Computed values

compound, space group, method, result
tetragonal calcium boride CaB4 (221), "P4/mbm, tetragonal", r²SCAN, specific surface energy 1.93 J/m^2
Dy2Ta3Ge4, Pnma, r²SCAN, formation energy from the elements -0.73 eV atom⁻¹